Simulation summary

RPBE//rev-vdW-DF2 predicts that SiBr3Cl(ads) → SiBr2Cl(ads) + Br(ads) on Si-terminated NbSi2(10-12) (remark: not checked against measurements) has an energy of reaction with all species adsorbed separately of -0.94 eV.
RPBE//rev-vdW-DF2 predicts that the elementary step COH* → OH* + C* over Rh(111) in the presence of 6.0 preadsorbed O* per nm² (in-plane cell area 1.01 nm²) (remark: not checked against measurements) has an energy of reaction with all species adsorbed separately of 1.30 eV.
optB88-vdW//rev-vdW-DF2 predicts that the loss of one O atom from adsorbed WOF3 to the W(110) surface, leaving WF3* and O* (remark: this method puts whole depositions too far uphill) has an energy of reaction with all species adsorbed separately of -0.42 eV.
optB88-vdW//rev-vdW-DF2 predicts that SiCl4* → SiCl3* + Cl* on Si-terminated HfSi(210) (b < c < a) (remark: not checked against measurements) has an energy of reaction with all species adsorbed separately of -2.25 eV.